Within r2SCAN+U, a wolframite-type manganese molybdate(010) slab is found to have an adsorption energy of H2O on a metal or metalloid ion of -0.80 eV, an adsorption energy of CO on a metal or metalloid ion of -0.34 eV and an adsorption energy of CO on a metal or metalloid ion less that of H2O of 0.46 eV.

Hf5Sn4 (P63/mcm) was studied in r2SCAN+rVV10, where its density equals 11.83 g/cm³, its energy above competing phases equals -34 meV/atom, its cohesive energy equals 5.74 eV/atom and its states at Fermi level equals 0.41 per eV per atom.